## Au4Cu3 (I4/mmm)
HSE06 results
calculated band gap: 0.00 eV

## Zr5FePt2 (100) (Pbam), film thickness 10.7 Å
HISS results
calculated band gap: 0.00 eV

## MgHgZn2Te4 (P3m1), (11-20) surface, 4.4 Å film
PBEsol results
calculated band gap: 2.36 eV

## B2 ScCo (110), film thickness 10.9 Å
HSE03 results
calculated band gap: 0.00 eV
lab value: bulk ScCo (CsCl type, Pm-3m): band gap 0 eV (a metal, no gap)

## Ni3In4 (110) (C2/m), film thickness 3.9 Å
HISS results
calculated band gap: 0.00 eV

## NbRu5 (100) (Cmmm), film thickness 7.6 Å
optB88-vdW results
calculated band gap: 0.00 eV

## PtCu4 (I4/m), (001) surface, 7.4 Å film
SOGGA results
calculated band gap: 0.00 eV

## CsHSe (100) (P21/m), film thickness 9.5 Å
r²SCAN results
calculated band gap: 3.14 eV

## Li3CdTi4Al4Ga4 (Fmm2)
HSE06 results
calculated band gap: 0.00 eV

## RaWF6 (R-3m), (11-20) surface, 3.8 Å film
N12 results
calculated band gap: 0.00 eV

## Pt5Au (110) (P4/mmm), film thickness 5.9 Å
HSE06 results
calculated band gap: 0.00 eV

## Ta3W2C5 (Immm), (001) surface, 15.5 Å film
HSE06 results
calculated band gap: 0.00 eV